* bare MgO(100), ligand transfer O* + BBr3 → O-BBr2* + Br*, which hands Br to a top Mg atom (originally bonded to 5 O), 1.41 nm² cell: r2SCAN+rVV10 (remark: the ligand ends on another atom) Br-Mg distance after reaction between the atoms meant to be bonded 4.08 Å, length of the B–O bond formed in the reaction, in the product geometry 1.34 Å